SiC (P3m1), $\mathrm{S_{C}}$ defect (site 2 of 5), 1 in every 20 substituted
functional: MACE-MPA-0 (machine-learned potential)
remark: doubtful: the cell, or its vacuum, may be too small for this result
substitution energy: 1.92 eV

RbSnSe2S (P-1), P_Se (5-fold site), 1 in 12
functional: r2SCAN meta-GGA
substitution energy: 1.14 eV

Zr$_{2}$Pd$_{9}$Cu (P4/mmm), $\mathrm{Y_{Zr}}$ defect, 1 in every 4 substituted
functional: r2SCAN meta-GGA
substitution energy: 0.12 eV

LaZnIn (P63mc), Hg substituting for In, 1 in 8
functional: PET-OMat-S (machine-learned potential)
substitution energy: 0.23 eV